| formula | system | theory | remark | result |
|---|---|---|---|---|
| the gas-phase oxidative addition MoI4 + NH3 → MoH(NH2)I4 | - | PBE0-D3(BJ)//ωB97X-D3(BJ) | the same calculation in ωB97M-V missed its lab check on activation energies | ΔH‡ (298 K, triplet path, vs. separated reactants) 169.9 kJ/mol |
| gas-phase reaction Hf(CH3O)3Cp + Si(OH)(CH3)(OSiH3)2 → Hf(OSi(CH3)(OSiH3)2)(CH3O)2Cp + CH3OH | second reactant: a molecular model of a silanol beside a methyl; surface modeled: a low-k organosilicate | PW6B95-D3(BJ)//ωB97X-D3(BJ) | not checked against measurements; the saddle lies below the separated products | 298 K activation enthalpy for the singlet channel measured from the separated-reactant asymptote -53.0 kJ/mol |
| gas-phase reaction SiCl3(CH2CH2CH3) + HOSiH2OSiH2OH → SiCl2(CH2CH2CH3)(OSiH2OSiH2OH) + HCl | second reactant: a molecular model of a pair of neighbouring silanols; surface modeled: silica | ωB97M-V//ωB97X-D3(BJ) | not checked against measurements; a proton relay through the neighboring OH wasn't searched, and can be far lower; part of the path wasn't followed, so the barrier may be higher | 298 K activation enthalpy for the singlet channel measured from the separated-reactant asymptote 49.8 kJ/mol |
| gas-phase reaction AsH2(NHtBu) → AsH + tBuNH2 | - | ωB97M-V//PBE0-D3(BJ) | not checked against measurements; the products need a change of spin | enthalpy of activation at 298 K (one step) 186.2 kJ/mol; Gibbs free energy of activation at 298 K and 1 bar (one step) 186 kJ/mol; Gibbs free energy of activation at 500 K and 1 bar (one step) 186 kJ/mol; Gibbs free energy of activation at 700 K and 1 bar (one step) 187 kJ/mol |
| gas-phase reaction SiMe(NMe2)3 + H2O → Si(NMe2)3(OH) + CH4 | - | PBE0-D3(BJ) | not checked against measurements; the barrier from the reactants' complex may be much higher | single-step enthalpy of the transition state relative to separated reactants at 298 K 189.7 kJ/mol; entropy of the transition state relative to the separated reactants at 298 K and 1 bar, single step -178 J/(mol K) |
| Rh(acac) + CH4 → RhH(acac)(CH3) (oxidative addition, gas phase) | acac: acetylacetonate | PW6B95-D3(BJ)//ωB97X-D3(BJ) | the same calculation in ωB97M-V missed its lab check on activation energies; a ground state's spin is unsure | 298 K activation enthalpy for the singlet channel measured from the separated-reactant asymptote -16.4 kJ/mol |
| the gas-phase reaction GeMe3(NHEt) → GeMe3(NH2) + C2H4 | - | r2SCAN-D4//PBE0-D3(BJ) | not checked against measurements | enthalpy of activation at 298 K (one step) 255.9 kJ/mol |
| exchange reaction MoO2I2(g) + Al(CH3)3(g) → MoO2(CH3)I(g) + Al(CH3)2I(g) | - | PW6B95-D3(BJ)//ωB97X-D3(BJ) | not checked against measurements; the saddle lies below the separated products | 298 K activation enthalpy for the singlet channel measured from the separated-reactant asymptote -45.5 kJ/mol |
| WOF4 + SiH4 → WO(SiH3)F3 + HF (silylation, gas phase) | - | r2SCAN-D4//ωB97X-D3(BJ) (ωB97X-V for some structures) | not checked against measurements | 298 K activation enthalpy for the singlet channel measured from the separated-reactant asymptote 175.9 kJ/mol |
| gas-phase reaction SnCl3(NMe2) → SnHCl3 + MeN=CH2 | - | CCSD(T)//PBE0-D3(BJ) | not checked against measurements | enthalpy of activation at 298 K (one step) 249.9 kJ/mol |
| gas-phase reaction AlHMe2 + H2O → AlMe2(OH) + H2 | - | r2SCAN-D4//PBE0-D3(BJ) | not checked against measurements; the reactants first form a complex; the barrier from the reactants' complex may be much higher | single-step enthalpy of the transition state relative to separated reactants at 298 K -46.6 kJ/mol |
| Zn(C2H5)2 + SiH2Cl2 → Zn(SiHCl2)(C2H5) + C2H6 (silylation, gas phase) | - | CCSD(T)//ωB97X-D3(BJ) | not checked against measurements; its basis overbinds saddles with such heavy atoms, so the barrier is probably too low | 298 K activation enthalpy for the singlet channel measured from the separated-reactant asymptote 152.7 kJ/mol |